atomistic model 2 of the all-amorphous SiO2-on-InGaZnO4 stack, Si atom (bonded to 4 O at 1.58 to 1.72 Å; 2.9 Å from the defect's centre; 1.3 Å into the amorphous SiO2 from the interface) at an O vacancy (charge +2; 2.9 Å into the amorphous SiO2 from the interface) in a stack; hybrid DFT (HSE06) (remark: one small model of the interface; includes a wider rearrangement of the stack; atoms move off their sites); intrinsic-atomic-orbital (IAO) charge of Si (ground state): 1.81 e
pseudomorphic Si on Si0.75Ge0.25(001), Si atom (bonded to 1 H at 1.60 Å and 3 Si at 2.33 to 2.35 Å; bonded to the added H; 7.3 Å into the Si0.75Ge0.25 from the other interface) at interstitial H (charge +1; 8.2 Å into the Si0.75Ge0.25 from the interface) in a stack; hybrid DFT (HSE06) (remark: one small model of the interface); intrinsic-atomic-orbital (IAO) charge of Si (ground state): 0.22 e
SiO2 on 4H-SiC(11-20), added Si atom (bonded to 4 Si at 2.15 to 2.17 Å; 3.7 Å into the 4H-SiC from the interface) at Si on C's site (charge 0; 3.7 Å into the 4H-SiC from the interface) in a stack; hybrid DFT (HSE06) (remark: one small model of the interface); intrinsic-atomic-orbital (IAO) charge of Si (ground state): -0.27 e
coherently strained Si0.5Ge0.5 on (001) silicon, Si atom (bonded to 2 Ge at 2.39 Å and 1 Si at 2.48 Å; 2.0 Å from the defect's centre; 4.9 Å into the Si0.5Ge0.5 from the interface) at a Si vacancy (charge 0; 3.5 Å into the Si0.5Ge0.5 from the interface) in a stack; hybrid DFT (HSE06) (remark: one small model of the interface); intrinsic-atomic-orbital (IAO) charge of Si (ground state): 0.04 e
HfO2/SiO2 gate stack on Si0.75Ge0.25(001) biaxially strained to Si, Si atom (bonded to 2 H at 1.48 to 1.50 Å, 1 O at 1.65 Å and 1 Ge at 2.38 Å; bonded to the added H; 0.3 Å into the amorphous SiO2 from the Si0.75Ge0.25/SiO2 interface at the channel's lower face) at interstitial H (charge -1; 1.3 Å into the amorphous SiO2 from the Si0.75Ge0.25/SiO2 interface at the channel's lower face) in a stack; hybrid DFT (HSE06) (remark: one small model of the interface; the alloy is an ordered stand-in); intrinsic-atomic-orbital (IAO) charge of Si (ground state): 0.76 e
Si3N4 capped with SiO2, Si atom (bonded to 1 O at 1.63 Å and 3 N at 1.72 to 1.80 Å; bonded to the added O; 3.1 Å into the amorphous Si3N4 from the interface) at interstitial O (charge +1; spin moment 1 μB; 2.9 Å into the amorphous Si3N4 from the interface) in a stack; hybrid DFT (HSE06) (remark: one small model of the interface; atoms move off their sites); intrinsic-atomic-orbital (IAO) charge of Si (ground state): 1.56 e
SiO2 on Si(001) (model 2), Si atom (bonded to 2 O at 1.61 to 1.62 Å, 1 Cl at 2.04 Å and 1 Si at 2.36 Å; bonded to the added Cl; 0.8 Å into the Si from the interface) at a regular Si-Si bond with added Cl (charge 0; spin moment 1 μB; 1.0 Å into the Si from the interface) in a stack; hybrid DFT (HSE06) (remark: one small model of the interface; the named bond stays whole, and another breaks); intrinsic-atomic-orbital (IAO) charge of Si (ground state): 1.22 e
amorphous SiO2 on monolayer MoS2, Si atom (bonded to 3 O at 1.63 to 1.65 Å and 1 Si at 2.43 Å; 1.4 Å from the defect's centre; 7.1 Å into the amorphous SiO2 from the interface) at an O vacancy (charge 0; 7.6 Å into the amorphous SiO2 from the interface) in a stack; HSE06 on HSE06+D3(BJ) geometries (remark: one small model of the interface); intrinsic-atomic-orbital (IAO) charge of Si (ground state): 1.37 e